Computed values

When the loss of Cl⁻ from WCl5 on gas-phase electron attachment to leave neutral WCl4 is calculated with r2SCAN-D4//ωB97X-D3(BJ) (remark: not checked against measurements), the thermochemical threshold energy at 0 K is -0.65 eV.
We ran ωB97M-V//ωB97X-D3(BJ) on the loss of F⁻ from TaH2F3 on gas-phase electron attachment to leave neutral TaH2F2 (remark: not checked against measurements) and found that its thermochemical threshold energy at 0 K is 2.38 eV.
We ran B2GP-PLYP-D3(BJ)//ωB97X-D3(BJ) on the gas-phase dissociative electron attachment e⁻ + Ru(allyl)Br(CO)2 → Ru(allyl)(CO)2 + Br⁻ (remark: not checked against measurements) and found that its thermochemical threshold energy at 0 K is -0.54 eV.
When the gas-phase dissociative electron attachment e⁻ + ZnMe2(OMe2) → ZnMe(OMe2) + CH3⁻ is calculated with B2GP-PLYP-D3(BJ)//ωB97X-D3(BJ) (remark: not checked against measurements), the thermochemical threshold energy at 0 K is 3.18 eV.
We ran PBE0-D3(BJ)//ωB97X-D3(BJ) on the loss of Br⁻ from SiHBr3 on gas-phase electron attachment to leave neutral SiHBr2 (remark: not checked against measurements) and found that its thermochemical threshold energy at 0 K is 0.54 eV.
When the gas-phase ion-pair dissociation e⁻ + CCl2I2 → CCl2I⁺ + I⁻ + e⁻ is calculated with r2SCAN-D4//ωB97X-D3(BJ) (remark: not checked against measurements), the thermochemical threshold energy at 0 K is 6.18 eV.
When the gas-phase dissociative electron attachment e⁻ + MnBr2 → MnBr + Br⁻ is calculated with PBE0-D3(BJ)//ωB97X-D3(BJ) (remark: not checked against measurements), the thermochemical threshold energy at 0 K is 0.64 eV.
When the gas-phase dissociative electron attachment e⁻ + n-Si4H10 → SiH3SiH2SiH2SiH2 + H⁻ (parent molecule: tetrasilane) is calculated with r2SCAN-D4//ωB97X-D3(BJ) (remark: not checked against measurements), the thermochemical threshold energy at 0 K is 2.88 eV.
When the gas-phase dissociative electron attachment e⁻ + GeMe(SiH3) → GeMe⁻ + SiH3 is calculated with PBE0-D3(BJ)//ωB97X-D3(BJ) (remark: not checked against measurements), the thermochemical threshold energy at 0 K is 1.52 eV.
We ran ωB97M-V//ωB97X-D3(BJ) on the gas-phase dissociative electron attachment e⁻ + GeMe3(SiCl3) → GeMe2(SiCl3) + CH3⁻ (remark: not checked against measurements) and found that its thermochemical threshold energy at 0 K is 3.29 eV.
When the gas-phase dissociative ionization e⁻ + Al(CH2SiMe3)Cl2 → Al(CH2SiMe3)Cl⁺ (rearranged) + Cl + 2 e⁻ is calculated with B2GP-PLYP-D3(BJ)//ωB97X-D3(BJ) (remark: not checked against measurements), the thermochemical threshold energy at 0 K is 11.33 eV.
When the gas-phase ion-pair formation e⁻ + toluene → CH2Ph⁺ + H⁻ + e⁻ is calculated with r2SCAN-D4//ωB97X-D3(BJ) (remark: not checked against measurements), the thermochemical threshold energy at 0 K is 10.25 eV.
When the loss of F⁻ from SiF(SH) on gas-phase electron attachment to leave neutral Si(SH) is calculated with ωB97M-V//ωB97X-D3(BJ) (remark: not checked against measurements), the thermochemical threshold energy at 0 K is 2.87 eV.
When the gas-phase dissociative ionization e⁻ + InMe(OtBu) → In(OtBu) + CH3⁺ + 2 e⁻ is calculated with PBE0-D3(BJ)//ωB97X-D3(BJ) (remark: not checked against measurements), the thermochemical threshold energy at 0 K is 10.68 eV.
When the polar dissociation of an isolated Pd(CO)2 molecule to Pd(CO)⁻ and CO⁺ by electron impact is calculated with ωB97M-V//ωB97X-D3(BJ) (remark: not checked against measurements; unsure, as CCSD(T) disagrees), the thermochemical threshold energy at 0 K is 15.21 eV.
When the gas-phase dissociative electron attachment e⁻ + HfClBr → HfBr⁻ + Cl is calculated with CCSD(T)//ωB97X-D3(BJ) (remark: not checked against measurements), the thermochemical threshold energy at 0 K is 4.61 eV.